{"formula": "CuSb(112̄1) surface", "sg": "P6₃/mmc", "xc": "r²SCAN", "electron work function [eV]": 4.53}
{"formula": "YNiZn₁₁(010) surface", "sg": "C2/m", "case": "no spin", "xc": "r²SCAN", "electron work function [eV]": 4.46}